DFT results

With DD-r²SCANH, we obtain for a neutral Li_{i} center in SnHfMg4O8 in F-43m (28-atom simulation cell) (remark: doubtful) a total spin moment per cell of 0.500 μB and a maximum atom-resolved spin moment of 0.088 μB.
Calculations on a neutral Cl vacancy (2-fold site) in PbCdOCl2 in P21/c (40-atom cell) with LDA yield a total spin moment per cell of 1 μB and a maximum atom-resolved spin moment of 0.497 μB.
Calculations on a neutral V_{Ga} center in GaIn3Mg2O8 in R-3m (56-atom simulation cell) with GGA-PBEsol yield a total spin moment per cell of 2.991 μB and a maximum atom-resolved spin moment of 0.243 μB.
Calculations on a Zn_{Tl} center (site 2 of 2) in Cu4Tl3NaTe2O12 in C2/m (sublattice concentration 1/6) with GGA-PBEsol (remark: not the ground state) yield a total spin moment per cell of 7 μB and a maximum atom-resolved spin moment of 0.552 μB.
Calculations on Sr substituting for Rb in RbCuO in I4/mmm (1 in 12) with GGA-PBEsol (remark: doubtful) yield a total spin moment per cell of 0.237 μB and a maximum atom-resolved spin moment of 0.005 μB.
With PBEsol+D3, we obtain for a neutral V_{B} center (3-fold site) in CaB2O4 (calcium metaborate) in P1 (28-atom simulation cell) a total spin moment per cell of 1 μB and a maximum atom-resolved spin moment of 0.760 μB.
Calculations on a neutral H_{i} center in CrAsSe in P2_13 (24-atom simulation cell) with GGA-PBEsol yield a total spin moment per cell of 23 μB.
Calculations on Lu substituting for Ba in Ba2LaRuO6 in P-1 (12.5% Lu) with r²SCAN (remark: not the ground state; doubtful) yield a total spin moment per cell of 11 μB.